Crystal; Symmetry; Case; Theory; Remark; E_surf [J/m²]
monoclinic InAgMgSe3; Cm; (010) facet, film thickness 4.2 Å; PET-OMat-S+D3(BJ) (machine-learned potential); -; 0.4
trigonal YBa2S3; P-3m1; (11-20) facet, film thickness 12.5 Å; r2SCAN+rVV10; -; 0.9
monoclinic Bi2Pd4Ca3; C2/m; (110) facet, film thickness 8.4 Å; r2SCAN; -; 0.9
monoclinic MoTiHf2Si2; P21/m; (100) facet, film thickness 13.8 Å; HSE12s; doubtful: it includes the strain energy of another functional's geometry; 2.7
orthorhombic yttrium orthochromite; Pnma; (001) facet, film thickness 5.2 Å; PBEsol; not the ground state; 1.6
tetragonal Zn2ZrY; P4/mmm; (110) facet, film thickness 4.8 Å; r2SCAN+SOC; -; 1.5
tetragonal Y4SiSe3; I4/mmm; (100) facet, film thickness 8.6 Å; SG4; doubtful: it includes the strain energy of another functional's geometry; 0.7
tetragonal Ga3Cs2; I4/mmm; (101) facet, film thickness 17.3 Å; BEEF-vdW; doubtful: it includes the strain energy of another functional's geometry; 0.0